DFT results

According to r2SCAN, O on Se's site next to a vacancy of W in 2H-WSe2 (space group P63/mmc) (2H polytype, at the measured lattice, charge -3, Cs symmetry, atom: the defect's O, with 2 W as neighbours) has a bond angle W-O-W of 99 degrees.